First-principles data

r2SCAN gives CuGaBr₄ in P4̄2c, tetragonal an ε(0) of 5.4.
phonons alone in r2SCAN, at 300 K predicts that Li₃Ca₄IrN₄ in Cmmm, orthorhombic has an electron mean free path λ at 300 K (r2SCAN) of 74.0 nm.